DFT results

sinoite (disilicon dinitride oxide), complex of fluorine incorporated on the oxygen sublattice and phosphorus incorporated on the silicon sublattice (FO–PSi), charge -1, spin 1/2, about C1 symmetry, nucleus: Si with 1 O at 1.63 Å and 3 N at 1.71 to 1.75 Å, 3.09 Å from the atom with the most spin by DFT-HSE06 (remark: this charge is never the stable one) -> spin density integrated over the atom's Voronoi cell 0.020 electrons, PAW-sphere s spin population of the atom 0.009 electrons, integrated p spin density inside the atomic PAW sphere 0.010 electrons, integrated d spin density inside the atomic PAW sphere 0.001 electrons